Calculated properties

Crystal  Space group  System  Functional  Calculated energy gap [eV]
Au3Ag4  C2/m  (0 0 1) face, slab thickness = 12.5 Å  HSE  0.0
Zr2Co3Si4  Cmce  (1 1 0) face, slab thickness = 9.6 Å  r2SCAN+rVV10  0.0